DFT results

At the r2SCAN+rVV10//rev-vdW-DF2 level, CH3CH(CH3)OH(ads) → CH3CH(CH2)OH(ads) + H(ads) on the Ru(0001) surface (remark: not checked against measurements) shows a reaction energy (each species adsorbed separately) of -0.37 eV. According to r2SCAN+rVV10//rev-vdW-DF2, MoN(CO)(ads) → Mo(CO)(ads) + N(ads) on the Mo(110) surface (remark: this method puts whole depositions too far uphill) has a reaction energy (each species adsorbed separately) of 0.47 eV.